Calculated properties

GGA-PBEsol predicts that an isolated Al adatom on Al(111) with in-surface Co at a concentration of 1/4 ML (remark: probably depends on the cell's size; the clean slab's structure differs between functionals; the added element's arrangement is assumed) has a distance to the nearest Al atom (at the easiest hop's saddle) of 2.59 Å, a height above the clean surface's outermost atom (at the easiest hop's saddle) of 1.48 Å, a Bader charge (at the easiest hop's saddle) of 0.02 e and a magnitude of its Hirshfeld spin moment (at the easiest hop's saddle) of 0.00 μB.